Computed values

Task: estimate the MACE-MPA-0+D3(BJ) (machine-learned potential) result for 2H-tungsten diselenide (space group P63/mmc) (+1% biaxial strain in the (0001) plane, other dimensions held).
Answer: energy relative to the unstrained cell 2.821 meV/atom and mean in-plane stress, positive in tension 2.133 GPa

Q: What does PET-OMAD-S (machine-learned potential) give for Cd8S7Se (space group P3m1) (+3% uniaxial strain along [1-100])?
A: The energy relative to the unstrained cell is 3.403 meV/atom and the uniaxial stress, positive in tension is 1.498 GPa.

Q: What does GGA-PBE give for ZnCdO2 (space group P-4m2) (-0.5% biaxial strain in the (100) plane)?
A: The energy relative to the unstrained cell is 0.433 meV/atom and the mean in-plane stress, positive in tension is -0.799 GPa.

Q: What does PET-MAD-S 1.6 (machine-learned potential) give for Zn3Ba2As2O2 (space group I4/mmm) (+3% biaxial strain in the (100) plane, other dimensions held)?
A: The energy relative to the unstrained cell is 14.76 meV/atom and the mean in-plane stress, positive in tension is 3.815 GPa.

Q: What does SevenNet-l3i5 (machine-learned potential) give for Mg7Ti (space group P-6m2) (+1.5% biaxial strain in the (0001) plane, other dimensions held)?
A: The energy relative to the unstrained cell is 3.056 meV/atom and the mean in-plane stress, positive in tension is 1.432 GPa.

Task: estimate the SevenNet-l3i5+D3(BJ) (machine-learned potential) result for W2SSe3 (space group P3m1) (+1% uniaxial strain along [1-100]).
Answer: energy relative to the unstrained cell 0.740 meV/atom and uniaxial stress, positive in tension 1.251 GPa

Q: What does r2SCAN meta-GGA give for Zn3HgSe2Te2 (space group Pmm2) (+1% biaxial strain in the (001) plane, other dimensions held)?
A: The energy relative to the unstrained cell is 1.779 meV/atom and the mean in-plane stress, positive in tension is 1.098 GPa.

Task: estimate the GFN1-xTB (tight binding) result for In2GaN3 (space group Pm) (-2.4% uniaxial strain along [010]).
Answer: energy relative to the unstrained cell 2.794 meV/atom and uniaxial stress, positive in tension -2.392 GPa

Task: estimate the PET-OMat-S (machine-learned potential) result for WMoN2 (space group P3m1) (-3% biaxial strain in the (0001) plane).
Answer: energy relative to the unstrained cell 46.14 meV/atom and mean in-plane stress, positive in tension -25.28 GPa

Task: estimate the PET-OMat-S (machine-learned potential) result for TiHfN2 (space group P4/mmm) (-0.8% uniaxial strain along [110]).
Answer: energy relative to the unstrained cell 1.037 meV/atom and uniaxial stress, positive in tension -3.877 GPa

Task: estimate the GFN1-xTB (tight binding) result for hexagonal boron nitride (+0.8% uniaxial strain along [11-20]).
Answer: energy relative to the unstrained cell 1.396 meV/atom and uniaxial stress, positive in tension 6.086 GPa

Q: What does MEAM (force field) give for Ni4Co2FeMn (space group Pmm2) (+3.6% uniaxial strain along [001], other dimensions held)?
A: The energy relative to the unstrained cell is 11.57 meV/atom and the uniaxial stress, positive in tension is 8.848 GPa.

Q: What does PET-OMAD-S (machine-learned potential) give for InCdScO4 (space group R3m) (-1% biaxial strain in the (11-20) plane)?
A: The energy relative to the unstrained cell is 1.398 meV/atom and the mean in-plane stress, positive in tension is -1.603 GPa.

Q: What does GGA-PBE give for PtRb2S2 (space group Immm) (-1.2% uniaxial strain along [100])?
A: The energy relative to the unstrained cell is 1.333 meV/atom and the uniaxial stress, positive in tension is -1.273 GPa.

Task: estimate the PET-OMat-S (machine-learned potential) result for titanium orthosilicate (space group Cmmm) (-0.75% biaxial strain in the (010) plane).
Answer: energy relative to the unstrained cell 2.469 meV/atom and mean in-plane stress, positive in tension -5.725 GPa

Q: What does MACE-MPA-0+D3(BJ) (machine-learned potential) give for Y3Si6N11 (space group P4bm) (-1% uniaxial strain along [001])?
A: The energy relative to the unstrained cell is 1.062 meV/atom and the uniaxial stress, positive in tension is -2.914 GPa.

Task: estimate the GGA-PBEsol result for silica (space group C2) (-1% uniaxial strain along [010]).
Answer: energy relative to the unstrained cell 0.396 meV/atom and uniaxial stress, positive in tension -0.678 GPa

Task: estimate the rev-vdW-DF2 result for WMo3Te8 (space group Pmm2) (-2% biaxial strain in the (010) plane).
Answer: energy relative to the unstrained cell 9.815 meV/atom and mean in-plane stress, positive in tension -3.166 GPa

Task: estimate the GGA-PBE result for AuCuSn8 (space group C222) (-0.8% uniaxial strain along [010]).
Answer: energy relative to the unstrained cell 0.217 meV/atom and uniaxial stress, positive in tension -0.326 GPa

Q: What does PET-OMAD-S (machine-learned potential) give for MoW2O9 (space group Cmmm) (+0.8% biaxial strain in the (001) plane)?
A: The energy relative to the unstrained cell is 2.590 meV/atom and the mean in-plane stress, positive in tension is 3.422 GPa.

Task: estimate the PET-MAD-S 1.6+D3(BJ) (machine-learned potential) result for sodium hydrosulfide (space group P21/m) (+3.6% shear strain between [001] and [010]).
Answer: energy relative to the unstrained cell 0.651 meV/atom and shear stress 0.330 GPa

Q: What does MACE-MPA-0 (machine-learned potential) give for MoRe2O9 (space group P4/mmm) (-1% uniaxial strain along [110])?
A: The energy relative to the unstrained cell is 0.833 meV/atom and the uniaxial stress, positive in tension is -1.923 GPa.

Task: estimate the GGA-PBEsol result for NaHZnSiO4 (space group P212121) (+0.75% biaxial strain in the (100) plane).
Answer: energy relative to the unstrained cell 0.426 meV/atom and mean in-plane stress, positive in tension 1.076 GPa

Q: What does PET-OMat-S (machine-learned potential) give for hexagonal Laves phase Fe2Nb (-1% biaxial strain in the (0001) plane)?
A: The energy relative to the unstrained cell is 1.818 meV/atom and the mean in-plane stress, positive in tension is -2.268 GPa.

Task: estimate the PET-OMAD-S+D3(BJ) (machine-learned potential) result for CuAu-I-type Ga2SbAs (+2.25% biaxial strain in the (100) plane, other dimensions held).
Answer: energy relative to the unstrained cell 10.78 meV/atom and mean in-plane stress, positive in tension 2.929 GPa

Task: estimate the WC result for Al2AsSb (space group P3m1) (-3% biaxial strain in the (0001) plane, other dimensions held).
Answer: energy relative to the unstrained cell 23.28 meV/atom and mean in-plane stress, positive in tension -5.092 GPa

Task: estimate the EAM (force field) result for Mo3W (space group Pmma) (+3.6% uniaxial strain along [001]).
Answer: energy relative to the unstrained cell 20.74 meV/atom and uniaxial stress, positive in tension 11.79 GPa

Q: What does optB88-vdW give for Cu2H2OS (space group Pm) (-1.6% biaxial strain in the (001) plane) (remark: doubtful: it relaxed to a cell whose proportions differ from the given one's by over 8%)?
A: The energy relative to the unstrained cell is 0.937 meV/atom and the mean in-plane stress, positive in tension is -0.646 GPa.

Task: estimate the PET-OMat-S (machine-learned potential) result for SnCs2Br3I3 (space group Fmm2) (+1.5% shear strain between [001] and [010]).
Answer: energy relative to the unstrained cell 0.148 meV/atom and shear stress 0.068 GPa

Task: estimate the GFN1-xTB (tight binding) result for Al6GaPAs6 (space group Imm2) (+1.5% shear strain between [010] and [100]).
Answer: energy relative to the unstrained cell 0.298 meV/atom and shear stress 0.290 GPa

Task: estimate the PET-OMAD-S (machine-learned potential) result for Pt4GeSi3 (space group Pm) (+2% uniaxial strain along [100]).
Answer: energy relative to the unstrained cell 2.138 meV/atom and uniaxial stress, positive in tension 2.297 GPa

Task: estimate the PET-OMat-S+D3(BJ) (machine-learned potential) result for ZrTi2Ba3O9 (space group Cmmm) (-1.6% biaxial strain in the (001) plane).
Answer: energy relative to the unstrained cell 7.560 meV/atom and mean in-plane stress, positive in tension -5.782 GPa